First-principles data

| crystal | space group | experiment | method | formation energy per atom [eV atom⁻¹] |
|---|---|---|---|---|
| Ba2AgFeO6 | Fm-3m | - | r²SCAN+U | -1.74 |
| Rb2TcF6 | P-3m1 | - | DFT (r2SCAN) | -2.87 |
| LiNbN2 | P3 | - | DFT (r2SCAN) | -1.08 |
| alpha-lanthanum disulfide | P21/c | LaS2 (phase not stated): formation enthalpy -656 kJ/mol (298 K) | vdW-DF-cx | -2.01 |
| Cs2AcBr5 | Pnma | - | HSEsol | -2.17 |
| AcBiTe | I4/mmm | - | DFT (r2SCAN) | -1.43 |
| TlNiCl3 | Pm-3m | - | r²SCAN+rVV10 | -1.14 |
| potassium tetraperoxochromate(V) | I-42m | - | DFT (r2SCAN) | -1.27 |